- tetragonal SrRbAs (P4/nmm): r2SCAN+rVV10 shifted to the HSE06 gap calculated excess of the optical onset over the energy gap 0.57 eV, lowest photon energy with direct absorption coefficient α_dir ≥ 10 μm⁻¹ 2.50 eV, 589 nm absorption coefficient due to k-conserving transitions 0.98 per μm, limiting efficiency of a 0.5-micrometre-thick solar cell based on the direct absorption spectrum 13.8 %
- hexagonal europium perchlorate (P63/m): r2SCAN shifted to the HSE06 gap calculated excess of the optical onset over the energy gap 0.00 eV, lowest photon energy with direct absorption coefficient α_dir ≥ 10 μm⁻¹ 2.16 eV, limiting efficiency of a 0.5-micrometre-thick solar cell based on the direct absorption spectrum 19.4 %
- monoclinic Os2ZnSr6O12 (C2/m): r2SCAN shifted to the HSE06 gap calculated excess of the optical onset over the energy gap 0.16 eV, lowest photon energy with direct absorption coefficient α_dir ≥ 10 μm⁻¹ 2.91 eV, 589 nm absorption coefficient due to k-conserving transitions 0.00 per μm, limiting efficiency of a 0.5-micrometre-thick solar cell based on the direct absorption spectrum 6.3 %
- Cs3Mo4O4(PO4)3 (P1): r2SCAN+U shifted to the HSE06 gap calculated excess of the optical onset over the energy gap 0.17 eV, lowest photon energy with direct absorption coefficient α_dir ≥ 10 μm⁻¹ 4.16 eV, 589 nm absorption coefficient due to k-conserving transitions 0.60 per μm, limiting efficiency of a 0.5-micrometre-thick solar cell based on the direct absorption spectrum 18.5 %
- tetragonal SnMnK2Te4 (I-42m): r2SCAN+rVV10 shifted to the HSE06 gap calculated excess of the optical onset over the energy gap 0.48 eV, lowest photon energy with direct absorption coefficient α_dir ≥ 10 μm⁻¹ 2.24 eV, 589 nm absorption coefficient due to k-conserving transitions 3.1 per μm, limiting efficiency of a 0.5-micrometre-thick solar cell based on the direct absorption spectrum 17.4 %
- Sr2InAlTe5 (Cmc21): r2SCAN+rVV10 shifted to the HSE06 gap calculated excess of the optical onset over the energy gap 0.31 eV, lowest photon energy with direct absorption coefficient α_dir ≥ 10 μm⁻¹ 1.89 eV, 589 nm absorption coefficient due to k-conserving transitions 12 per μm, limiting efficiency of a 0.5-micrometre-thick solar cell based on the direct absorption spectrum 24.0 %
- Li3SmAs2 (P-3m1): r2SCAN shifted to the HSE06 gap (remark: 4f levels left out) calculated excess of the optical onset over the energy gap 0.94 eV, lowest photon energy with direct absorption coefficient α_dir ≥ 10 μm⁻¹ 1.69 eV, 589 nm absorption coefficient due to k-conserving transitions 25 per μm, limiting efficiency of a 0.5-micrometre-thick solar cell based on the direct absorption spectrum 6.7 %
- Ba5Sb2O2 (P4/mmm): r2SCAN+rVV10 shifted to the HSE06 gap calculated excess of the optical onset over the energy gap 0.24 eV, lowest photon energy with direct absorption coefficient α_dir ≥ 10 μm⁻¹ 1.98 eV, 589 nm absorption coefficient due to k-conserving transitions 11 per μm, limiting efficiency of a 0.5-micrometre-thick solar cell based on the direct absorption spectrum 24.4 %